DFT results

r²SCAN+rVV10 gives a vacuum-separated HfO2 (100) slab containing 8 cation planes and constructed from the tetragonal structure (space group P42/nmc) (indexed on a 3.6 × 3.6 × 5.2 Å cell, with 1 × (O added as a peroxide) on each face per 37 Å² cell) (remark: not checked against measurements; it may have no barrier to the lower form; only metastable) a σ_surf along the 5.16 Å cell vector (tension-positive convention) of -0.04 N/m, a surface stress τ transverse to the 5.16 Å unit-cell edge (τ > 0 tensile) of 5.48 N/m and an abs. shear surface stress (along the 5.16 Å cell axis) of 0.06 N/m.